Computed values

Calculations on rhombohedral PtAuMg2 [R-3m] with DFT (r2SCAN) yield a density of states within about 0.4 eV of the Fermi level of 0.365 states/eV per atom.
With DFT (PBEsol), we obtain for Rh substituting for Co (site 2 of 2) in Co2NiCuAl4 [P4mm] (1 in 8) a density of states within about 0.4 eV of the Fermi level of 0.392 states/eV per atom and a spin polarisation near the Fermi level of 1.17 %.